DFT results

Calculations on a C atom (bonded to 2 H, N and C) of intact adsorbed AlH3(NEtMe2) on α-cristobalite SiO$_{2}$(101) surface with 4.9 single silanol groups per nm² (adsorption density 0.61 nm⁻²) with PBEsol ΔSCF on r2SCAN+rVV10 geometries (remark: not checked against measurements) yield a core-level C 1s binding-energy shift (relative to C bonded to 2 H, N and C in gaseous AlH3(NEtMe2)) of -0.45 eV.